We ran r2SCAN on HSE06 geometries on N on O's site next to Si on Ga's site in InGaZnO4 (space group P2/m) (Ga and Zn ordered in rows, charge +1, spin 1/2, on the O site with 2 Ga and 2 Zn at a mean 2.03 Å, about C1 symmetry) and found that its net spin on all the Ga atoms is -0.01 electrons, its net spin on all the In atoms is 0.00 electrons, its net spin on all the N atoms is 0.79 electrons, its net spin on all the O atoms is 0.20 electrons, its net spin on all the Si atoms is -0.01 electrons and its net spin on all the Zn atoms is 0.02 electrons.
When antisite nitrogen on the gallium sublattice (NGa) in wurtzite gallium nitride (space group P6₃mc) (+3 charge state, S = 1/2, symmetry close to Cs) is calculated with DD-PBE0 on HSE06 geometries, the net spin on all the Ga atoms is -0.01 electrons and the net spin on all the N atoms is 1.00 electrons.
We ran HSE06 hybrid DFT on an oxygen interstitial (Oᵢ) in monoclinic gallium oxide (-1 charge state, S = 1/2, near-Ci symmetry) (remark: this charge is never the stable one) and found that its net spin on all the Ga atoms is -0.03 electrons and its net spin on all the O atoms is 1.03 electrons.